The reaction Y-O-H* + LaCp3 → Y-O-La(C5H5)2* + CpH (next cycle's ligand exchange; following O-H* + YCp3 → O-Y(C5H5)2* + CpH and then O-Y(C5H5)2* + H2O → O-Y(C5H5)(OH)* + CpH and then O-Y(C5H5)(OH)* + H2O → O-Y(OH)2* + CpH; the grafted Y is bonded to three O and one OH of the surface) on α-cristobalite SiO2(101) surface with 4.9 single silanol groups/nm² (lateral cell size 1.63 nm²) was studied in rev-vdW-DF2//r2SCAN+rVV10 (remark: not checked against measurements; a surface group had already gained or lost an atom, unlike in the equation; the starting fragment isn't quite the equation's), where its E_ads before reaction (negative = bound) equals -1.78 eV, its E(separated products) − E(separated reactants) equals -0.25 eV, its reaction energy from separated reactants to separated products at the most favorable site found equals -0.78 eV, its reaction energy ΔE from non-interacting reactants to adsorbed products, desorption not included equals -0.95 eV and its desorption energy E_des of the gaseous product equals 0.70 eV.